Simulation summary

amorphous SiO2 with 4.1 OH per nm², reaction [CH2O3S]H* + RuO4 → [CH2O3S]ORuO2(OH)* at a full inhibitor layer of methanesulfonic acid (bound by MeSO3H + OH* → CH3SO3* + H2O; 3.4 per nm²), 1.45 nm² cell / HSE06-D3(BJ)//r2SCAN+rVV10 (remark: not checked against measurements; an unconfirmed saddle; one patch of a glass that a learned potential made; the slab has a lower form) / transition-state energy (relative to the separated reactants) 0.89 eV / activation barrier (from the adsorbed state) 1.46 eV
O vacancy near the interface of SiO2-on-Si(001) (structure model 2), 0.2 Å from interface 1 on the amorphous SiO2 side / HISS (remark: one site in one model; shallow levels aren't counted) / stable charge across the gap of Si 0.00 e
hexagonal GaN, complex of a substitutional Ge impurity at the Ga site and the Ga vacancy (Ge_Ga–V_Ga), charge +1, spin 3/2, about C1 symmetry, nucleus: Ge with 4 N at 1.81 to 1.90 Å, part of the defect, 5.13 Å from the atom with the most spin / PBEsol on HSE06 geometries (remark: the ground state is unsure) / quadrupole coupling eQVzz/h of ⁷³Ge 26.8 MHz / net spin on the atom (in its Voronoi cell) 0.000 electrons
clean germanium (001) surface with a 2×1 reconstruction, reaction GeH4(g) → GeH3* + H* (dissociative adsorption) at neighbouring atoms of two dimers in one row (bare Ge and bare Ge), in-plane supercell area 2.56 nm² / r2SCAN+rVV10 / zero-point correction to the activation barrier (from the adsorbed state) -0.06 eV / zero-point correction to the transition-state energy (relative to the separated reactants) -0.04 eV / zero-point correction to the adsorption energy before reaction 0.02 eV / zero-point correction to the reaction energy (from the separated reactants to the product) 0.03 eV
fluorine-passivated Si0.5Ge0.5(100)-2×1 surface with a single F bonded to every dimer atom, etch step (*Ge)2(*GeF)SiF + HF(g) → (*Ge)(*GeF)SiF2 + *GeH (HF breaking the Si-Ge back bond), Si site with initial bond lengths Si-F 1.59 Å and Si-Ge 2.38, 2.38, 2.46 Å, breaking the 2.38 Å bond, 1.22 nm² cell / rev-vdW-DF2//r2SCAN+rVV10 (remark: r2SCAN+rVV10 missed its lab check on barriers; one random arrangement of the alloy) / activation barrier (from the adsorbed state) 1.48 eV / transition-state energy (relative to the separated reactants) 0.97 eV / reverse barrier 1.62 eV
amorphous indium gallium zinc oxide with an atomic ratio of In:Ga:Zn = 2:1:3, Ga atom (neighbours O at 1.89, 1.90, 2.02 and 2.02 Å; H at 1.68 Å; nearest metal Zn at 2.72 Å; 1.68 Å from the defect) at interstitial H (charge -1; as H on metal; nearest metals Ga at 1.7 Å, Zn at 2.0 Å, Zn at 2.4 Å, Zn at 2.8 Å and Zn at 3.2 Å) / r2SCAN ΔSCF (remark: not checked against measurements; a learned potential made the glass; usually not the lowest form at this charge; without the cell's charged background, about 0.2 eV higher per unit of positive charge) / core-level Ga 2p binding-energy shift (relative to its element's mean in the defect-free film) -0.42 eV
InGaZnO4 in a low-density amorphous state at 4.75 g/cm³, O atom (bonded to 3 In; 3.43 Å from the defect) at an O vacancy holding one H (charge -1; as H on metal; the missing O was bonded to 3 In; nearest metals In at 2.0 Å, In at 2.2 Å, In at 2.3 Å, Ga at 3.2 Å and Zn at 3.6 Å) / LAK on r2SCAN geometries (remark: such values missed their lab check; a learned potential made the glass; it may ionize in a larger cell; metals trap two of the electrons, and in HSE06 such forms are almost never as stable as charge +1) / quadrupole coupling C_Q of ¹⁷O 4.88 MHz
gaseous RhF(CO)2, name: dicarbonylfluororhodium / binary-encounter-Bethe (BEB) theory on Hartree-Fock orbitals with an ωB97M-V threshold (remark: not checked against measurements; Hartree-Fock's electronic state may differ from DFT's) / total electron-impact ionization cross section at 70 eV 10.2 Å² / total electron-impact ionization cross section at 100 eV 10.7 Å² / total electron-impact ionization cross section at 200 eV 9.41 Å² / total electron-impact ionization cross section at 500 eV 6.03 Å² / total electron-impact ionization cross section at 1000 eV 3.79 Å²
clean (111) surface of copper, reaction C4H9S* + NH3 → BuSH + NH2* at a full inhibitor layer of butanethiol (bound by BuSH → C4H9S* + ½ H2; 6.1 per nm²), cell footprint 1.48 nm², gas pressure set to 10 Pa / transition-state theory on optB88-vdW//r2SCAN+rVV10 (remark: r2SCAN+rVV10 missed its lab check on layers' densities and losses) / Arrhenius activation energy of desorption of the gaseous product (250 °C) 0.82 eV / log10 of the rate constant of desorption of the gaseous product in s⁻¹ (250 °C) 10.4
gaseous BCl3(NMe3), name: trichloro(trimethylamine)boron / binary-encounter-Bethe (BEB) theory on Hartree-Fock orbitals with an ωB97M-V threshold (remark: not checked against measurements) / total electron-impact ionization cross section at 100 eV 20.3 Å² / total electron-impact ionization cross section at 200 eV 16.0 Å² / total electron-impact ionization cross section at 500 eV 9.30 Å² / total electron-impact ionization cross section at 1000 eV 5.61 Å²
pair of neutral Na and Nb atoms in vacuum, lowest potential curve found, separated-atom asymptote set to zero / scalar-relativistic ωB97M-V (remark: not checked against measurements) / interaction energy (0.2 Å apart) 8529.2 eV / interaction energy (0.25 Å apart) 5298.3 eV / interaction energy (0.3 Å apart) 3450.9 eV / interaction energy (0.35 Å apart) 2357.7 eV / interaction energy (0.4 Å apart) 1681.9 eV / interaction energy (0.45 Å apart) 1239.1 eV
gaseous SnF4(SMe2), name: (dimethyl sulfide)tetrafluorotin / binary-encounter-Bethe (BEB) theory on Hartree-Fock orbitals with an ωB97M-V threshold (remark: not checked against measurements) / total electron-impact ionization cross section at 100 eV 14.2 Å² / total electron-impact ionization cross section at 200 eV 12.3 Å² / total electron-impact ionization cross section at 500 eV 7.72 Å² / total electron-impact ionization cross section at 1000 eV 4.81 Å²
PbNb3S6 (P6_3/mcm), r2SCAN-optimized geometry / HSE06 + Boltzmann transport with a constant mean free path (remark: the same calculation in r2SCAN missed its lab check; so anisotropic that a polycrystal's value can lie far from the mean; numerically unsure, as it hardly conducts in one direction) / ordinary weak-field Hall coefficient at 295 K (negative if electron-like) (field along a) 8.79 ×10⁻¹⁰ m³/C / ordinary weak-field Hall coefficient at 295 K (negative if electron-like) (field along c) 16.4 ×10⁻¹⁰ m³/C / ordinary weak-field Hall coefficient at 295 K (negative if electron-like) (averaged over directions) 11.3 ×10⁻¹⁰ m³/C
gas-phase reaction MoF5(OH)⁻ → MoF5 + OH⁻ / ωB97M-V//ωB97X-D3(BJ) (remark: not checked against measurements) / dissociation energy at 0 K 4.83 eV
the gas-phase dissociative electron attachment e⁻ + BCl2(StBu) → BCl(StBu) + Cl⁻ / r2SCAN-D4//ωB97X-D3(BJ) (remark: not checked against measurements) / thermochemical threshold energy at 0 K 1.20 eV
monoclinic ZrO2, complex of the O vacancy and H in an interstitial position (V_O–H_i), charge -2, spin 1/2, on the O site with 4 Zr at a mean 2.21 Å, about C1 symmetry, nucleus: Zr with 1 H at 2.07 Å and 6 O at 2.07 to 2.31 Å, 3.27 Å from the atom with the most spin / PBEsol on HSE06 geometries (remark: not checked against measurements) / quadrupole coupling eQVzz/h of ⁹¹Zr 24.9 MHz
Cu3Au-type VIr3, monocrystalline, zero surface specularity, mean over crystallographic orientations / RPBE + a Boltzmann size-effect model (remark: not checked against measurements; its bulk resistivity comes from a calculation that missed its lab check) / thin-film resistivity at 295 K (5 nm thick) 23.2 μΩ cm / thin-film resistivity at 295 K (10 nm thick) 18.0 μΩ cm / thin-film resistivity at 295 K (20 nm thick) 15.3 μΩ cm / thin-film resistivity at 295 K (50 nm thick) 13.6 μΩ cm
Si at the Σ3 (112)[1-10] symmetric tilt grain boundary in fcc Al, one solute atom per 0.78 nm² / DFT (r2SCAN) (remark: only its sign was checked against measurements) / Rice-Wang change in the work of separation per solute atom (negative if embrittling) (solute at its most stable site on either fracture surface) -0.23 eV / change in the work of separation per area (solute at its most stable site on either fracture surface) -0.05 J/m²
Al7BN8 (Cm), Cl on N's site, an ordered alloy, on the 2a site with 1 B + 3 Al neighbours at a mean 1.83 Å / DFT (r2SCAN) (remark: this charge state isn't settled) / distance from the Cl atom to its nearest neighbour, Al (charge +2) 2.21 Å / displacement of the Cl atom from the lattice site (charge +2) 0.18 Å / distance from the Cl atom to its nearest neighbour, Al (charge 0) 2.21 Å / displacement of the Cl atom from the lattice site (charge 0) 0.05 Å / distance from the Cl atom to its nearest neighbour, B (charge -2) 1.79 Å / displacement of the Cl atom from the lattice site (charge -2) 1.67 Å
diamond cubic Si (Fd-3m), Bi on Si's site, net spin 0 μB at charge +1 and 1 μB at charge 0 / HISS (remark: depends on the cell's size; such barriers missed their lab check, and real ones can be far lower) / classical capture barrier from the configuration-coordinate curves (electron capture at charge +1) 0.00 eV / Marcus capture barrier (electron capture at charge +1) 0.00 eV
gas-phase dissociative attachment (e + LaH2(OH) → OH⁻ + LaH2) / r2SCAN-D4//ωB97X-D3(BJ) (remark: not checked against measurements) / thermochemical threshold energy at 0 K 3.65 eV
SiH2I2* → SiH2I* + I* on the Si-terminated tetragonal WSi2(112) surface / r2SCAN+rVV10//rev-vdW-DF2 (remark: the same calculation in rev-vdW-DF2 missed its lab check) / activation barrier from the adsorbed reactant 0.23 eV / energy of the transition state relative to the gas-phase reactant -0.43 eV
the gas-phase ligand exchange BCl3 + SiH2I2 → BCl2I + SiH2ClI / transition-state theory with Eckart tunneling on PW6B95-D3(BJ)//ωB97X-D3(BJ) (remark: not checked against measurements) / log10 of the rate constant in cm³ molecule⁻¹ s⁻¹ (100 °C, high-pressure limit) -31.5 / log10 of the rate constant in cm³ molecule⁻¹ s⁻¹ (200 °C, high-pressure limit) -27.9 / log10 of the rate constant in cm³ molecule⁻¹ s⁻¹ (300 °C, high-pressure limit) -25.6 / log10 of the rate constant in cm³ molecule⁻¹ s⁻¹ (400 °C, high-pressure limit) -23.9
Si(001)–Si4O5N2 interface, N atom (bonded to 3 Si at 1.70 to 1.71 Å; 3.7 Å into the amorphous Si4O5N2 from the interface) in a stack / r2SCAN ΔSCF on HSE06 geometries (remark: atoms' shifts narrowly missed their lab check; one small model of the interface) / core-level N 1s binding-energy shift (relative to the mean line inside the amorphous Si4O5N2) 0.03 eV
amorphous MoO3 with an OH density of 4.1 nm⁻², as a model of native Mo oxide, reaction C2H5O* → C2H4O + H* at a full inhibitor layer of ethanol (bound by EtOH + OH* → C2H5O* + H2O; 3.4 per nm²), in-plane cell area 1.46 nm² / rev-vdW-DF2//r2SCAN+rVV10 (remark: r2SCAN+rVV10 missed its lab check on layers' densities and losses; from a constrained structure, not a true saddle; one patch of a glass that a learned potential made) / activation barrier 1.07 eV
(CH3)3CNH2 on Rh(111) with 7.9 preadsorbed NH per nm², slab cell with a surface area of 1.01 nm² / rev-vdW-DF2 / longest C-C bond length within the adsorbate 1.54 Å / C-N bond length within the adsorbate 1.48 Å
tin-doped InAs (F-43m) with a dopant concentration of 5.6×10²⁰ atoms/cm³ (3.12% of the indium replaced), periodic dopant array, charge state q = 0, cell fixed to the undoped r2SCAN+rVV10 lattice, no SOC / HSE06 on r2SCAN geometries (remark: this method missed its lab check; the sampled k-points may miss some valleys) / optical effective mass of the electrons 0.237 m_e / unscreened plasma energy 1.80 eV
fluorinated β-Ga2O3(010), with 11.6 F per nm², ligand transfer F* + SiCl4 → Cl* + SiFCl3, which hands Cl to a top Ga atom (originally bonded to 3 F and 2 O; already with 1 Cl in place of as many F), 1.37 nm² cell / RPBE//r2SCAN+rVV10 (remark: r2SCAN+rVV10 missed its lab check on barriers; a lower path may exist; the surface is metastable, as it has a lower form) / activation barrier (from the adsorbed state) 1.11 eV / transition-state energy (relative to the separated reactants) 1.77 eV / reverse barrier (from the adsorbed products) 1.61 eV / overall barrier (largest rise from any state to a later one, desorption included) 1.77 eV
Ru(0001), with a full layer of H in fcc hollows, surface Ru atom (bonded to 2 H and 9 Ru; level with the adsorbate-free surface's top heavy atom) beside intact adsorbed Hf(NMe2)4, coverage 0.99 per nm² / RPBE ΔSCF on r2SCAN+rVV10 geometries (remark: its lab check passed, but had no case like this; partly dissociated, with a bond stretched by over 18%; a bond of the surface opens) / core-level Ru 3d5/2 binding energy (from the Fermi level, calibrated to one measured line) 279.72 eV / core-level Ru 3d5/2 binding-energy shift (relative to the substrate's own line) -0.28 eV
SiClI2 on Co/Si-terminated CoSi(100) / rev-vdW-DF2 (remark: this method missed its lab check) / formation energy (against HCl(g), SiH4(g), HI(g) and H2(g)) -4.66 eV
pair of neutral Pd and W atoms in vacuum, spin-polarized (unrestricted), lowest state found / scalar-relativistic r2SCAN / net number of unpaired spins (0.4 Å apart) 4 / net number of unpaired spins (0.45 Å apart) 4 / net number of unpaired spins (0.5 Å apart) 4 / net number of unpaired spins (0.6 Å apart) 6 / net number of unpaired spins (0.7 Å apart) 6 / net number of unpaired spins (0.8 Å apart) 4
AlH(CH3)2I* + TiI3* ⟶ Ti(CH3)I3* + AlH(CH3)I* step at the Al-terminated γ-TiAl (110) slab / harmonic transition-state theory on RPBE//rev-vdW-DF2 (remark: an adsorbate has partly split; may include the slab's own magnetism; only an estimate, as no saddle converged) / log10 of the forward rate constant in s⁻¹ (200 °C, per site at unit coverages) 9.1 / log10 of the forward rate constant in s⁻¹ (300 °C, per site at unit coverages) 9.7 / log10 of the forward rate constant in s⁻¹ (400 °C, per site at unit coverages) 10.1